{"compound": "Ba₂LaTaO₆", "space_group": "R3̄", "system": "point defect Nb_{Ta}, 25% Nb doping", "method": "HSE06", "calculated largest spacing between adjacent energy levels near the Fermi level [eV]": 4.913, "calculated gap between the highest occupied and lowest unoccupied levels [eV]": 4.913}
{"compound": "In₇P₄As₂Sb", "space_group": "Imm2", "system": "point defect Sn_{In} (site 6 of 7), 1 out of 14", "method": "r²SCAN", "unit cell dimension a [Å]": 4.308, "length of lattice vector b [Å]": 4.305, "cell length c [Å]": 42.34, "⟨dNN⟩ (dopant site, 4-fold coordination) [Å]": 2.599, "atomic volume change ΔΩ/Ω0 [%]": 1.040}
{"compound": "TlCdSbCl6", "space_group": "P312", "system": "(11-20) surface, 6.8 Å film", "method": "SCAN", "electron affinity (EA) [eV]": 3.51}
{"compound": "Ti₈C₅", "space_group": "R3̄m", "system": "point defect Cl_{C} (site 2 of 3), 20% Cl doping", "method": "MVS", "electronic DOS in a window of about ±0.4 eV centered on the Fermi energy [states/eV per atom]": 0.491}